First-principles data

Formula  Space group  System  Functional  Result
ordered Ga$_{0.5}$Al$_{0.5}$Sb  C222  neutral Sb vacancy (site 2 of 2), 24-atom supercell, referenced to the pure elements  r2SCAN meta-GGA  defect formation energy 3.52 eV
N$_3$Nb$_2$Ti  P$\bar{6}$m2  H dopant on a N site (site 2 of 3), dopant: H, 5.56%  r2SCAN meta-GGA  density of states within about 0.4 eV of the Fermi level 0.363 states/eV per atom